DFT results

With TASK, we obtain for interstitial O near the a-HfO2/a-In3GaZn2O8 interface (interface 2, 1.4 Å into a-HfO2, bonds to 2 Hf + 1 O (q = 0) and to 2 Hf + 1 Zn (q = -2)) (remark: one site in one model; the defect moves or rebonds away from this site; not converged with the cell's size; the same calculation in HSE06 missed its lab check) an ε(0/-2) − E_VBM, a-In3GaZn2O8 of 0.75 eV.